DFT results

r²SCAN+SOC gives a neutral Sn-on-Pd antisite in Pd4Zn2GaSn (P4/mmm) (32-atom cell, from the pure elements) a defect formation energy of 2.44 eV.
HSE06 predicts that a neutral Zn-on-Hg antisite in CdHg2ZnTe4 (P-42m) (32-atom cell, from the pure elements) (remark: doubtful: it includes the strain energy of another functional's geometry) has a defect formation energy of -0.62 eV.
r2SCAN gives a neutral Ba vacancy (site 2 of 2) in LiBa3Ru2O9 (P-3m1) (30-atom cell, from the pure elements) a defect formation energy of 7.88 eV.
SOGGA gives a neutral selenium-on-silver antisite defect (SeAg) (site 1 of 2) in tetragonal AlCuAg₂Se₄ (I4̄) (32-site supercell, all Δμ = 0 relative to the elemental phases) (remark: doubtful: it includes the strain energy of another functional's geometry) a defect formation energy of 0.59 eV.